Calculated properties

| formula | space group | case | functional | remark | result |
|---|---|---|---|---|---|
| (100) FH3K4 surface | I4/mmm | 13.7-Å-thick slab | PBEsol | - | surface energy σ 0.2 J m-2 |
| (10-10) AlIn2N3 surface | P-3m1 | 13.6-Å-thick slab | r²SCAN | - | calculated VBM–CBM gap 0.0 eV |
| Hf5Bi4 | I4/m | (001) surface, 7.6 Å film | BEEF-vdW | doubtful: it includes the strain energy of another functional's geometry | surface energy σ 1.2 J m-2 |
| Ag6Al | R-3 | neutral Ag vacancy, 28-atom cell, Al-rich | rVV10 | doubtful: it includes the strain energy of another functional's geometry | energy of formation 0.5 eV |